According to optB86b-vdW, a 5-layer stack of WS2 in AbA BcB CaC AbA BcB stacking (sites lettered from the bottom, anions in capitals) (remark: not checked against measurements) has a V_2 − V_1 (mean electrostatic potential at each layer's atoms, layers numbered from the bottom) of -49.6 mV, a V_3 − V_2 (mean electrostatic potential at each layer's atoms, layers numbered from the bottom) of -57.6 mV, a V_4 − V_3 (mean electrostatic potential at each layer's atoms, layers numbered from the bottom) of -57.8 mV and a V_5 − V_4 (mean electrostatic potential at each layer's atoms, layers numbered from the bottom) of -64.4 mV.

According to HSE06 on r²SCAN+rVV10 geometries, a 5-layer stack of WSe2 in AbA BcB CaC AcA BaB stacking (sites lettered from the bottom, anions in capitals) (remark: not checked against measurements) has a V_2 − V_1 (mean electrostatic potential at each layer's atoms, layers numbered from the bottom) of -37.2 mV, a V_3 − V_2 (mean electrostatic potential at each layer's atoms, layers numbered from the bottom) of -45.4 mV, a V_4 − V_3 (mean electrostatic potential at each layer's atoms, layers numbered from the bottom) of -0.2 mV and a V_5 − V_4 (mean electrostatic potential at each layer's atoms, layers numbered from the bottom) of 36.6 mV.

At the HSE06 on r²SCAN+rVV10 geometries level, a 5-layer stack of MoS2 in AbA CaC BcB CaC AbA stacking (sites labeled bottom to top, uppercase for anions and lowercase for cations) (remark: not checked against measurements) shows a V_2 − V_1 (mean electrostatic potential at each layer's atoms, layers numbered from the bottom) of 56.9 mV, a V_3 − V_2 (mean electrostatic potential at each layer's atoms, layers numbered from the bottom) of 51.0 mV, a V_4 − V_3 (mean electrostatic potential at each layer's atoms, layers numbered from the bottom) of -51.0 mV and a V_5 − V_4 (mean electrostatic potential at each layer's atoms, layers numbered from the bottom) of -56.9 mV.

At the r²SCAN+rVV10 level, a 4-layer stack of BN in Ab Bc Ca Bc stacking (sites labeled bottom to top, uppercase for anions and lowercase for cations) (remark: not checked against measurements) shows a V_2 − V_1 (mean electrostatic potential at each layer's atoms, layers numbered from the bottom) of 142.5 mV, an interlayer electron transfer from layer 1 up to layer 2 of -3.25 ×10¹² cm⁻², a V_3 − V_2 (mean electrostatic potential at each layer's atoms, layers numbered from the bottom) of 119.2 mV, an interlayer electron transfer from layer 2 up to layer 3 of -3.20 ×10¹² cm⁻², a V_4 − V_3 (mean electrostatic potential at each layer's atoms, layers numbered from the bottom) of -138.3 mV and an interlayer electron transfer from layer 3 up to layer 4 of 3.28 ×10¹² cm⁻².

At the rev-vdW-DF2 with spin-orbit coupling level, a 4-layer stack of InSe in AbbA BccB AbbA BccB stacking (sites labeled bottom to top, uppercase for anions and lowercase for cations) (remark: not checked against measurements) shows a V_2 − V_1 (mean electrostatic potential at each layer's atoms, layers numbered from the bottom) of 10.2 mV, a V_3 − V_2 (mean electrostatic potential at each layer's atoms, layers numbered from the bottom) of 12.7 mV and a V_4 − V_3 (mean electrostatic potential at each layer's atoms, layers numbered from the bottom) of -30.7 mV.